First-principles data

Al1 Sc2 Sn2 (#71) by r²SCAN → Fermi-level density of states 0.49 per eV per atom
Ir1 Sc1 Y1 (#12) by r²SCAN → ρλ product along the least favorable axis 24.9 ×10⁻¹⁶ Ω m²